Calculations on a selenium-for-bismuth substitution (SeBi) in rhombohedral CsNaTlBi (R3m, #160) (1/8 substitution) with SCAN+rVV10 (remark: doubtful: it includes the strain energy of another functional's geometry) yield a substitution energy of -1.66 eV.
With TM, we obtain for a tantalum-for-strontium substitution (TaSr) in orthorhombic SrHgPb (Cmc21, #36) (1/8 substitution) (remark: doubtful: it includes the strain energy of another functional's geometry) a substitution energy of 4.97 eV.
With r2SCAN, we obtain for In substituting for Ge in Mn3SnGe2 (P6/mmm) (1 in 12) a substitution energy of 0.57 eV.
With SCAN+rVV10, we obtain for a beryllium-for-tin substitution (BeSn) in A15 Ta3Sn (1/8 substitution) a substitution energy of 1.33 eV.
Calculations on a tellurium-for-bismuth substitution (TeBi) in cubic Fr3Bi (Fm-3m, #225) (1/8 substitution) with r2SCAN yield a substitution energy of -1.14 eV.
With PBEsol, we obtain for a tellurium-for-titanium substitution (TeTi) in ramsdellite TiO2 (Pnma, #62) (1/16 substitution) a substitution energy of 6.91 eV.
With HSE06, we obtain for Lu substituting for Sc (next to 1 Fe, 6 Sc and 7 Zn) in Sc6FeZn5 (C2/m) (1 in 12) a substitution energy of 0.21 eV.
With r2SCAN, we obtain for an indium-for-boron substitution (InB) in triclinic BaBiBS4 (P-1, #2) (1/6 substitution) a substitution energy of 1.04 eV.
Calculations on a calcium-for-strontium substitution (CaSr) in orthorhombic SrAuAg (Pnma, #62) (1/8 substitution) with AM05 (remark: doubtful: it includes the strain energy of another functional's geometry) yield a substitution energy of 0.11 eV.
With HSE06, we obtain for S substituting for Cl in RbNbCl6 (R-3m) (1 in 24) (remark: doubtful: it includes the strain energy of another functional's geometry) a substitution energy of 2.64 eV.
With HSE06, we obtain for N substituting for Si (site 2 of 2) in ZrTiPt2Si2 (P-4m2) (1 in 8) a substitution energy of 4.69 eV.
Calculations on an iron-for-platinum substitution (FePt) in tetragonal PtIn6 (P4/mmm, #123) (1/4 substitution) with PBEsol yield a substitution energy of 1.85 eV.
Calculations on a zinc-for-gallium substitution (ZnGa) in hexagonal BaIrGa2 (P63/mmc, #194) (1/16 substitution) with r2SCAN+rVV10 yield a substitution energy of 0.58 eV.
With PET-OMAD-S+D3(BJ) (machine-learned potential), we obtain for a tellurium-for-selenium substitution (TeSe) (site 2 of 7) in trigonal Hf2Zr2SSe7 (P3m1, #156) (1/28 substitution) a substitution energy of 0.72 eV.
Calculations on a niobium-for-molybdenum substitution (NbMo) in rhombohedral TiMoC2 (R-3m, #166) (1/7 substitution) with rMS-RPBEl (remark: doubtful: it includes the strain energy of another functional's geometry) yield a substitution energy of -1.25 eV.
Calculations on a copper-for-germanium substitution (CuGe) in a sheet of Ge2AlTaO6 (1/6 substitution) with MACE-MPA-0 (machine-learned potential) yield a substitution energy of 1.43 eV.
Calculations on a selenium-for-oxygen substitution (Se_O) (site 6 of 8) in triclinic V3GaO8 (P1, #1) (1/24 substitution) with r2SCAN (remark: doubtful) yield a substitution energy of 4.82 eV.
Calculations on a boron-for-gallium substitution (BGa) (5-fold site) in orthorhombic Ga2GeO5 (Pnnm, #58) (1/8 substitution) with PBEsol+D3 (remark: doubtful: it includes the strain energy of another functional's geometry) yield a substitution energy of 0.28 eV.
With PBEsol, we obtain for Ag substituting for Cu (next to 2 Co, 6 Cu and 6 Ti) in Ti4CoCu3 (P4mm) (1 in 12) a substitution energy of 0.42 eV.
Calculations on a gallium-for-zinc substitution (GaZn) (site 1 of 2) in tetragonal La5Zn3 (P4/mmm, #123) (1/12 substitution) with HSE06 (remark: doubtful: it includes the strain energy of another functional's geometry) yield a substitution energy of -0.51 eV.
Calculations on S substituting for N (site 6 of 7) in In4Ga3N7 (Cm) (1 in 21) with PET-OMat-S (machine-learned potential) yield a substitution energy of 0.04 eV.
With PBEsol, we obtain for a silver-for-palladium substitution (AgPd) (site 1 of 3) in orthorhombic La2Pd3Si3 (Pmmn, #59) (1/12 substitution) a substitution energy of 1.21 eV.
With SOGGA, we obtain for a calcium-for-sodium substitution (CaNa) (site 1 of 3) in monoclinic Na2ZrSe3 (C2/m, #12) (1/12 substitution) (remark: doubtful: it includes the strain energy of another functional's geometry) a substitution energy of -1.27 eV.
Calculations on a cadmium-for-aluminum substitution (CdAl) in orthorhombic InAlPAs (I212121, #24) (1/8 substitution) with MACE-MPA-0 (machine-learned potential) yield a substitution energy of 1.10 eV.
Calculations on a zinc-for-gold substitution (ZnAu) (6-fold site) in orthorhombic Au2BrI (Cmme, #67) (1/16 substitution) with OFR2 (remark: doubtful: it includes the strain energy of another functional's geometry) yield a substitution energy of 0.09 eV.
Calculations on Li substituting for Zn in Ag2Zn2Sn (P4/mbm) (1 in 12) with LDA (remark: doubtful: it includes the strain energy of another functional's geometry) yield a substitution energy of -0.73 eV.
With BLYP+D3(BJ), we obtain for an iodine-for-selenium substitution (ISe) (site 2 of 4) in trigonal In5Ga3Te4Se4 (P3m1, #156) (1/12 substitution) (remark: doubtful: it includes the strain energy of another functional's geometry) a substitution energy of 0.34 eV.
With SCAN+rVV10, we obtain for a tin-for-carbon substitution (SnC) (site 6 of 6) in monoclinic GeSiC3 (Cm, #8) (1/18 substitution) (remark: doubtful: it includes the strain energy of another functional's geometry) a substitution energy of 0.71 eV.
Calculations on a silver-for-nickel substitution (AgNi) (next to 4 Co and 8 Ni) in tetragonal CoNi6Cu (P4/mmm, #123) (1/24 substitution) with r2SCAN yield a substitution energy of 1.48 eV.
With PBEsol, we obtain for a rubidium-for-barium substitution (RbBa) in rhombohedral Ba2BiTaO6 (1/6 substitution) a substitution energy of 3.42 eV.
With PBEsol, we obtain for a ruthenium-for-aluminum substitution (RuAl) in cubic double perovskite Sr2AlNbO6 (1/4 substitution) a substitution energy of 6.10 eV.
With MACE-MPA-0 (machine-learned potential), we obtain for an arsenic-for-germanium substitution (AsGe) in trigonal CaPtGe (P31m, #157) (1/9 substitution) a substitution energy of -0.12 eV.